Computed values

We ran DFT (PBEsol) on Ni2Ru3Si5 [R-3m, No. 166] and found that its density of states within about 0.2 eV of the Fermi level is 0.733 states/eV per atom.

We ran r2SCAN meta-GGA on Hf4IrZn3 [Pmmm, No. 47] and found that its density of states within about 0.2 eV of the Fermi level is 0.472 states/eV per atom, its shear modulus (Hill average) is 47.93 GPa, its Young's modulus (Hill average) is 129.2 GPa, its Poisson's ratio (Hill average) is 0.348, its longitudinal speed of sound in a polycrystal is 3.977 km/s and its transverse speed of sound in a polycrystal is 1.919 km/s.

We ran r2SCAN meta-GGA on Zr4TiAl3 [Fmmm] and found that its density of states within about 0.2 eV of the Fermi level is 0.649 states/eV per atom, its spin polarisation near the Fermi level is -13.68 % and its largest spin moment on one atom is 1.190 μB.

We ran PBEsol+SOC on In5NiY3 [P-62m, No. 189] and found that its density of states within about 0.2 eV of the Fermi level is 0.358 states/eV per atom.

We ran DFT (PBEsol) on Ni5Ti3 [Cmmm, No. 65] and found that its density of states within about 0.2 eV of the Fermi level is 1.011 states/eV per atom.

We ran DFT (PBEsol) on MgLa2TaO6 [R-3] and found that its density of states within about 0.2 eV of the Fermi level is 0.423 states/eV per atom.

When Ni2SSe2 [R-3m, No. 166] (under 3 GPa pressure) is calculated with rev-vdW-DF2, the density of states within about 0.2 eV of the Fermi level is 0.606 states/eV per atom.

We ran DFT (PBEsol) on AuPdSb2Yb2 [P-4m2, No. 115] (remark: doubtful: the average over energy may be far from the value at the Fermi level itself, and can even change the other way) and found that its density of states within about 0.2 eV of the Fermi level is 7.107 states/eV per atom.